When SrPdSb3 (I4mm) is calculated with PBEsol, the c$_{33}$ is 89.19 GPa, the c$_{44}$ is 12.78 GPa, the ν$_H$ is 0.408, the longitudinal wave speed c$_L$ in a polycrystal is 3.441 km s⁻¹, the isotropic aggregate V$_S$ is 1.354 km s⁻¹ and the θ$_D$ from the mean sound velocity is 153.2 K.

When the cesium lithium chloride CsLi$_2$Cl$_3$ (P$\bar{4}$m2, no. 115) (same cell size and shape as CsLi$_2$Br$_3$) is calculated with PBEsol, the c$_{33}$ is 17.36 GPa, the c$_{44}$ is 6.56 GPa, the ν$_H$ is 0.213, the longitudinal wave speed c$_L$ in a polycrystal is 2.775 km s⁻¹, the isotropic aggregate V$_S$ is 1.676 km s⁻¹ and the θ$_D$ from the mean sound velocity is 179.6 K.

We ran r2SCAN on D1a MoNi$_4$ and found that its c$_{33}$ is 329.9 GPa, its c$_{44}$ is 142.4 GPa, its ν$_H$ is 0.326, its longitudinal wave speed c$_L$ in a polycrystal is 6.259 km s⁻¹, its isotropic aggregate V$_S$ is 3.183 km s⁻¹ and its θ$_D$ from the mean sound velocity is 472.9 K.

We ran LC-ωPBE+SOC on Ca2AuP (R3m) and found that its c$_{33}$ is 52.66 GPa, its c$_{44}$ is 15.02 GPa, its ν$_H$ is 0.288, its longitudinal wave speed c$_L$ in a polycrystal is 3.664 km s⁻¹, its isotropic aggregate V$_S$ is 2.000 km s⁻¹ and its θ$_D$ from the mean sound velocity is 220.1 K.

When Ta$_3$Ru$_3$GeSi$_2$ (P$\bar{6}$2m, no. 189) is calculated with PBEsol, the c$_{33}$ is 348.5 GPa, the c$_{44}$ is 118.0 GPa, the ν$_H$ is 0.312, the longitudinal wave speed c$_L$ in a polycrystal is 5.724 km s⁻¹, the isotropic aggregate V$_S$ is 2.991 km s⁻¹ and the θ$_D$ from the mean sound velocity is 406.9 K.

When Ba2SnBi5 (I4mm) (on the lattice of Ba2AlBi5) is calculated with PBEsol, the c$_{33}$ is 45.19 GPa, the c$_{44}$ is 23.24 GPa, the ν$_H$ is 0.292, the longitudinal wave speed c$_L$ in a polycrystal is 2.627 km s⁻¹, the isotropic aggregate V$_S$ is 1.424 km s⁻¹ and the θ$_D$ from the mean sound velocity is 149.0 K.

We ran r2SCAN on IrRuNi4Al6 (I4mm) and found that its c$_{33}$ is 255.4 GPa, its c$_{44}$ is 137.7 GPa, its ν$_H$ is 0.284, its longitudinal wave speed c$_L$ in a polycrystal is 6.484 km s⁻¹, its isotropic aggregate V$_S$ is 3.562 km s⁻¹ and its θ$_D$ from the mean sound velocity is 511.5 K.

We ran PBEsol on the lanthanum tantalum platinum silicide La$_2$TaPt$_4$Si$_3$ (P$\bar{4}$m2, no. 115) and found that its c$_{33}$ is 211.3 GPa, its c$_{44}$ is 66.04 GPa, its ν$_H$ is 0.356, its longitudinal wave speed c$_L$ in a polycrystal is 4.399 km s⁻¹, its isotropic aggregate V$_S$ is 2.080 km s⁻¹ and its θ$_D$ from the mean sound velocity is 263.1 K.

When RbGeCl3 (R-3) is calculated with PBEsol, the c$_{33}$ is 11.85 GPa, the c$_{44}$ is 4.21 GPa and the ν$_H$ is 0.406.

We ran PBEsol on RbCaSbBr$_6$ (P312, no. 149) and found that its c$_{33}$ is 8.85 GPa, its c$_{44}$ is 5.02 GPa, its ν$_H$ is 0.335, its longitudinal wave speed c$_L$ in a polycrystal is 2.149 km s⁻¹, its isotropic aggregate V$_S$ is 1.070 km s⁻¹ and its θ$_D$ from the mean sound velocity is 105.9 K.

When GeSi$_8$C (R3m, no. 160) is calculated with PBEsol, the c$_{33}$ is 224.3 GPa, the c$_{44}$ is 55.58 GPa, the ν$_H$ is 0.254, the empirically estimated Vickers hardness is 8.575 GPa, the longitudinal wave speed c$_L$ in a polycrystal is 7.825 km s⁻¹ and the isotropic aggregate V$_S$ is 4.496 km s⁻¹.

When Pb$_3$F$_4$Br$_2$ (P$\bar{3}$m1, no. 164) is calculated with PBEsol, the c$_{33}$ is 16.18 GPa and the c$_{44}$ is 4.83 GPa.